At the DFT (r2SCAN) level, a Zn atom (bonded to 4 O at 1.88 to 2.07 Å) in amorphous Ga-Zn oxide (Ga:Zn = 1:1) (defect-free, quenched sample 3) (remark: such values missed their lab check; a learned potential made the glass) shows a ⁶⁷Zn NMR quadrupolar coupling parameter C_Q of 23.9 MHz and an EFG asymmetry parameter η of 0.24.
According to DFT (r2SCAN), tin-doped InAlP2 (P-4m2) containing 3.4×10²⁰ cm⁻³ of substitutional Sn_In (3.12% of that sublattice) (ordered alloy, periodically repeated neutral dopants, lattice constants fixed at the undoped r2SCAN values, no SOC) (remark: not checked against measurements; its carriers are neither clearly free nor bound) has a separation above the conduction band edge of the valley at 0.21 of the way from Γ to Z, undoped host of 0.133 eV, a change in the conduction valley energy at 0.21 of the Γ→Z path relative to the band edge due to doping of 0.052 eV, an Ec(R) − E_CBM in the undoped host of 0.264 eV and a doping-induced change in the R conduction-valley energy relative to the CBM of 0.069 eV.
At the DFT-PBEsol level, the band of the Si-H stretch of SiH bonded to three Si (the 2nd highest in wavenumber of 3 such; 2 modes per cell) at the reacting site after the step Si-H* + Ir(acac)3 → Si-Ir(acac)2* + Hacac on H/Si(100)-(2×1) at 1 ML coverage (one H on each dimerized Si) (in-plane cell area of 1.2 nm²) (remark: the product may have lower forms) shows a bond length averaged over the stretching bonds of 1.502 Å.
At the RPBE on rescaled r2SCAN geometries level, an extra Cl atom in amorphous Ir45Ta55 (mean over cells, without zero-point energy) (remark: not checked against measurements; the glass itself settled at a site, which makes this unsure; a most stable site has a host atom moved to another place, and a lower one may have been missed; an unconverged hop may be higher; a site's energy may be too low, if the glass itself settled; for H in metallic glasses such barriers are mostly above the measured ones; a learned potential made the glass) shows an activation energy of the diffusion coefficient of 2.50 eV.
At the ωB97M-V//r2SCAN+rVV10 level, the etch reaction LaCl3(s) + H2O(g) → LaCl2(OH)(g) + HCl(g) of bulk LaCl3 (P63/m) (remark: only r2SCAN+rVV10 has a lab check's verdict) shows an overall energy of reaction per atom etched of 4.28 eV.
According to HSE06 ΔSCF on r2SCAN+rVV10 geometries, an O atom (in a molecule with no bond to the surface; bonded to C; accepting an H bond from N, accepting an H bond from O) of intact adsorbed 2,2,6,6-tetramethyl-3,5-heptanedione (enol) on NH2- and NH-covered beta-phase Si3N4(0001) (6.0 and 6.0 per nm², respectively) (areal coverage of 0.67 per square nanometer) (remark: its lab check passed, but had no case like this; less sure, as electrons probably drifted into a level that the hole pulls down) has an O 1s binding energy (referenced to the vacuum level of the adsorbate-free surface, calibrated to one measured line) of 536.28 eV.
According to TASK, interstitial O near the interfaces of the HfO2/SiO2/Si(110) structure (1.6 Å into the amorphous HfO2 from interface 3, the second interface of SiO2 with HfO2, bonded to 2 Hf + 1 O at charge 0, bonded to 3 Hf at charge -2) (remark: one site in one model; one charge is only metastable; the defect moves or rebonds away from this site; its depth differs with its charge; the same calculation in HSE06 missed its lab check) has a (-1/-2) charge transition level above the Si VBM of -1.30 eV.
According to DFT (r2SCAN), heavily zinc-doped GaAlAs2 (P-4m2) with 12.5% gallium-site substitution (1.4×10²¹ cm⁻³) (periodically doped ordered alloy, neutral impurities, r2SCAN cell parameters from before doping) (remark: not checked against measurements) has a spin-orbit correction to the Fermi level's depth below the valence band maximum of the undoped host with rigid bands at the same hole density of 0.094 eV.
At the harmonic transition-state theory on r2SCAN+rVV10//rev-vdW-DF2 level, the reaction Ni(CH2CHCH2)2* → Ni(CH2CHCH2)* + CH2CHCH2* on Ni-terminated δ-Ni2Si(100) (axes b < a < c) precovered with 6.7 CH3 per nm² (in-plane cell area 1.05 nm²) (remark: the same calculation in rev-vdW-DF2 missed its lab check on clean surfaces' barriers; the layer rearranges into a higher form than its reference, and a lower one may exist; DFT didn't follow the whole path; may be too fast, as any rise to the separated fragments isn't counted) shows a log10(k1/s⁻¹), forward step, T = 200 °C of -4.5, a log10(k1/s⁻¹), forward step, T = 300 °C of -1.7, a log10(k1/s⁻¹), forward step, T = 400 °C of 0.2 and a log10 γ (reaction probability per gas-phase collision with the surface, no blocking by the layer, 300 °C) of -13.8.
At the PBEsol ΔSCF on r2SCAN+rVV10 geometries level, a C atom (bonded to 3 H and C; one of 6 alike) of intact adsorbed SiH2(NHtBu)2 on clean Ru(0001) surface (areal coverage of 0.63 per square nanometer) (remark: its lab check passed, but had no case like this; at best metastable, as a reacted form is lower) shows a C 1s BE (vs. EF, one-point calibration to experiment) of 284.63 eV.
According to r2SCAN on HSE06 geometries, the Na_Mg-Na_Mg complex in periclase (MgO) (charge -1, spin 1/2, about C2v symmetry, nucleus: Na with 6 O at 2.21 to 2.30 Å, part of the defect, 2.3 Å from the atom with the most spin, mean of 2 alike) (remark: HSE06, which gave the structure, may spread the hole too far; the isotropic part lacks core polarization) has a ²³Na isotropic hyperfine coupling constant of -8.28 MHz and an axial component (A∥ − A_iso)/2 of the sodium-23 hyperfine tensor of 2.14 MHz.
At the r2SCAN+rVV10//rev-vdW-DF2 level, ZrSi2(s) formation via ZrBr4(g) + 4 SiH2Cl2(g) → ZrSi2(s) + 2 SiCl2(g) + 4 HBr(g) + 4 HCl(g) (remark: this method missed its lab check, putting depositions too far uphill) shows an electronic reaction energy ΔEr of 10.32 eV, a thermodynamic driving force as ΔG of reaction at 200 °C, each gas at 1 bar of 6.97 eV, a thermodynamic driving force as ΔG of reaction at 300 °C, each gas at 1 bar of 6.33 eV and a thermodynamic driving force as ΔG of reaction at 400 °C, each gas at 1 bar of 5.69 eV.
At the RPBE//rev-vdW-DF2 level, the CHCNH adsorbate on Pt(111) (remark: the same calculation in rev-vdW-DF2 missed its lab check) shows an E_form (ref. CH4(g), NH3(g), H2(g)) of 3.72 eV.
At the harmonic transition-state theory on r2SCAN+rVV10//rev-vdW-DF2 level, Mo–Br bond scission of MoBr* to Mo* + Br* over Mo(111) (remark: the same calculation in rev-vdW-DF2 missed its lab check on barriers; only an estimate, as no saddle converged) shows a log10(k1/s⁻¹), forward step, T = 200 °C of 9.0, a log10(k1/s⁻¹), forward step, T = 300 °C of 9.6, a log10(k1/s⁻¹), forward step, T = 400 °C of 10.1 and a log₁₀(k_−1/s⁻¹), reverse step, per site with θ = 1 for each reacting adsorbate, T = 300 °C of 9.5.
According to r2SCAN on HSE06 geometries, Au_Ti in antiferrodistortive SrTiO3 (charge -2, spin 1/2, about C1 symmetry, nucleus: Ti with 6 O at 1.84 to 2.07 Å, 3.87 Å from the atom with the most spin) (remark: hardly checked against measurements for such a metal; this charge is never the stable one; some of the distortion may be the host's own; in a test radical the isotropic part was over 25% off the all-electron value) has an isotropic hyperfine parameter a for ⁴⁷Ti of -7.45 MHz and a ⁴⁷Ti anisotropic hyperfine coupling b (A∥ = a + 2b) of -1.36 MHz.
According to r2SCAN+rVV10, one CH4 molecule in amorphous As2Se3 (at one cell's bottleneck, centred 2.14 Å from the nearest atom of the undisturbed glass, closest contact H to As 2.55 Å, at the transition state) (remark: a learned potential made the glass; one of the path's saddles is unconfirmed, so the barrier may be too low; a lower path may be missing) has an atoms-in-molecules (AIM) net molecular charge of -0.05 e, a bond length (maximum over the molecule's bonds) of 1.092 Å, a largest shift in position of a host atom of 1.04 Å and a distortion energy of the glass matrix of 0.59 eV.
According to RPBE-D3//r2SCAN+rVV10, dicobalt hexacarbonyl tert-butylacetylene adsorbed on amorphous Al2O3 with 7.2 F per nm² (0.45 intact molecules per nm²) (remark: not checked against measurements; one small patch, and a learned potential made the glass; the surface is metastable, as it has a lower form) has an adsorbate binding energy Eb (more negative = stronger binding) of -1.04 eV.
According to r2SCAN+rVV10, an isolated slab with 6 metal-atom layers built from bulk ferroelectric Pca21 ZrO2 in the (001) orientation (c polar, 53 Å² 1×2 cell, 2 × (OH⁻ on the P+ surface, H⁺ on the P− surface), 1 Mg replacing Zr in the outermost cation layer at P−, 1 oxygen vacancy per cell) (remark: not checked against measurements; sensitive to the arrangement of H; the k-mesh can miss a band edge) has an ionization energy at the positive polar face of 6.45 eV, an ionization potential of the negatively polarized surface of 6.58 eV, a depth of the conduction band minimum below the vacuum level of the positive polar face of 2.67 eV, a χ (P⁻ surface) of 2.80 eV and a theoretical bandgap energy (counting any surface states) of 3.78 eV.
According to r2SCAN ΔSCF on r2SCAN+rVV10 geometries, a surface Hf atom (bonded to 6 O, and to O of the adsorbate; 1.6 Å below the adsorbate-free surface's top heavy atom) beside reacted H2O (split into OH (on Hf) and H (on N)) on amine-functionalized monoclinic HfO2(001) bearing 3.8 bridging NH2 and 3.8 bridging OH groups per square nanometer (areal coverage of 0.95 per square nanometer) (remark: its lab check passed, but had no case like this; the surface is metastable, as it has a lower form; other products may be lower; less sure for a transition metal in a compound) has a Hf 4f7/2 CLS relative to the substrate component of 0.13 eV, a ΔBE_initial(Hf 4f7/2) vs. substrate peak of -0.04 eV and a final-state contribution to the Hf 4f7/2 core-level shift relative to the substrate peak of 0.17 eV.
At the r2SCAN-D4//ωB97X-D3(BJ) level, the product complex of the gas-phase abstraction Ru(Me-amd)2(CO)2 + OH → Ru(CH3NC(CH3)NCH2)(Me-amd)(CO)2 + H2O (doublet; Me-amd: N,N'-dimethylacetamidinate) (remark: not checked against measurements) shows an enthalpy relative to the separated reactants at 298 K of -167.9 kJ/mol.
According to optB88-vdW on rev-vdW-DF2 geometries, an ordered monolayer of the carboxylic acid C12H24O2 (R-COOH → RCOO* + ½ H2, R = undecyl) on bare Au(111) surface (Γ = 5.49 molecules nm⁻², 2/cell) (remark: not checked against measurements; noisy by about 0.05 eV; without the herringbone reconstruction) has a substrate workfunction (WF) before SAM deposition of 5.49 eV.
At the ωB97X-D3(BJ) level, the reactant complex of the gas-phase ligand exchange MoCp2Cl2 + AlH3 → MoHCpCl2 + AlH2Cp (total electron spin 0) shows an entropy with respect to the infinitely separated reactants (298 K, 1 bar) of -158.6 J/(mol K), a chlorine–aluminum interatomic distance for the additional bond joining the reactants of 2.34 Å, a bond order (Mayer) of the additional Cl···Al bonding interaction between the reactants of 0.57 and a total Hirshfeld charge of the reactant 1 fragment of 0.36 e.
At the PBEsol on rescaled r2SCAN geometries level, C diffusing interstitially in hexagonal Zr (P6_3/mmc, #194) (remark: the same calculation in r2SCAN missed its lab check on diffusivities) shows a migration energy for three-dimensional diffusion excluding zero-point energy of 2.23 eV and a 3D diffusion barrier with r2SCAN zero-point correction of 2.20 eV.
According to rev-vdW-DF2//r2SCAN+rVV10, the etch step (*O)SiF3 + HF(g) + NH3(g) → *OH + NH3(g) + SiF4(g) (HF breaking the last Si-O back bond, with NH3 as the proton's relay; once the site has reacted with 1 HF) on amorphous SiO2 surface with 4.1 OH nm⁻² (initial first coordination shell of one Si: F at 1.56, 1.57, 1.57 Å and O at 1.59 Å, in-plane cell area 1.45 nm²) (remark: r2SCAN+rVV10 missed its lab check on barriers; a barrierless path may exist; a higher saddle may lie on the way; one patch of a glass that a learned potential made; one site of one small amorphous model; the saddle covers only a later part of the step; the surface is metastable, as it has a lower form) has a barrier height measured from the adsorbed state of 0.60 eV and an ETS relative to the separated reactants of -1.04 eV.
According to RPBE ΔSCF on r2SCAN+rVV10 geometries, an O atom (in C2H3O; bonded to C, and to 3 Ti of the surface) of reacted acetic acid (split into C2H3O (on Ti) and OH (on Ti)) on clean Ti(0001) surface (areal coverage of 0.84 per square nanometer) (remark: its lab check passed, but had no case like this; other products may be lower) has an O 1s BE (vs. EF, one-point calibration to experiment) of 532.19 eV.
According to hybrid DFT (HSE06), Ti_Ga in monoclinic Ga2O3 (charge 0, spin 1/2, on the Ga site with 6 O at a mean 2.00 Å, about Cs symmetry, nucleus: Ga with 4 O at 1.83 to 1.87 Å, 3.32 Å from the atom with the most spin) (remark: the isotropic part lacks core polarization) has a gallium-69 contact hyperfine constant of 4.29 MHz and an anisotropic part (A∥ − a_iso)/2 of the ⁶⁹Ga hyperfine interaction of 0.58 MHz.
At the LAK on r2SCAN geometries level, an In atom (bonded to 5 O; 3.75 Å from the defect) at an O vacancy holding two H (charge +2; as one H on metal and a hydroxyl; the missing O was bonded to 3 In and 1 Zn; nearest metals In at 2.1 Å, In at 2.1 Å, In at 2.6 Å, Zn at 2.9 Å and In at 3.2 Å) in a-In-Zn-O (cation ratio In:Zn = 2:1) (remark: such values missed their lab check, which had only other elements; a learned potential made the glass) shows a C_Q(¹¹⁵In) of -105 MHz.
According to HSE06 ΔSCF on r2SCAN geometries, an O atom (neighbours Ga at 1.94 Å (which has 4 O), Zn at 1.99 Å (4 O), Zn at 2.04 Å (3 O), Ga at 2.10 Å (5 O); 2.61 Å from the defect) at interstitial H (charge -1; as H on metal; nearest metals Zn at 1.6 Å, Zn at 1.7 Å, Ga at 2.5 Å, Zn at 2.9 Å and Zn at 2.9 Å) in a-Ga-Zn-O (cation ratio Ga:Zn = 1:2) (remark: not checked against measurements; a learned potential made the glass; usually not the lowest form at this charge; includes a lasting rearrangement of the glass; without the cell's charged background, about 0.2 eV higher per unit of positive charge) has a ΔEB(O 1s) with respect to the pristine-film O average of 0.30 eV.
According to PBEsol on r2SCAN geometries, Al solute in hexagonal HfB2 (hafnium boride) (P6/mmm, #191) (Δμi ≤ 0 and vacancy E_f ≥ 0 as the only bounds on the rich limits, no limits from other compounds) (remark: the same calculation in r2SCAN missed its lab check; may not be converged with the cell's size; this route is in doubt) has a Q (V_Hf mechanism, equilibrium, Hf-rich, from the most stable site) of 11.93 eV and an activation energy for Hf-vacancy-mediated diffusion at equilibrium under B-rich conditions, referenced to the most stable site of 7.46 eV.
According to HSE06-D3(BJ) on r2SCAN+rVV10 geometries, a bilayer of boron phosphide on WSSe (S-W-Se from the bottom) midway between AbA Ba and AbA Cb stacking (stacking written from the bottom layer up, anion sites capitalized, lattice mismatch fully accommodated by strain) (remark: not checked against measurements) has an electrostatic potential difference (vacuum above minus vacuum below) of 827.9 mV.
At the ωB97M-V/SMD//B3LYP-D4 level, OH⁻ attack on a MoO2(OH)-OMoO2OH cluster representing MoO3 with Mo–O bond rupture in aqueous medium (etchant 1 mol dm⁻³, 1 additional explicit solvent water, hydrolytic cleavage) (remark: this method missed its lab check; includes the metal's uptake of water; the metal may hold too few waters; with so few waters the separated reactants lie too high, so the etchant seems too reactive; forms with a further bridge, which can be much lower, were left out) shows a G(reactant complex) − G(separated reactants) at 25 °C of -103.7 kJ/mol, a free energy change from the separate reactants to the Mo-O bond-breaking transition state at 25 °C of -92.2 kJ/mol and a relative free energy of the product complex (PC) at 25 °C, with the sum of the isolated reactants set to zero of -99.8 kJ/mol.
At the HSE06 ΔSCF on r2SCAN geometries level, the P_In-Se_P complex in zinc blende InP (F-43m, #216) (charge +1, atom: P with 3 P at 2.25 Å, part of the defect) (remark: such values missed their lab check, which had only other elements; one k-point can split like atoms by about 0.3 eV) shows a P 2p core-level shift (CLS) referenced to the ideal bulk crystal of 1.84 eV.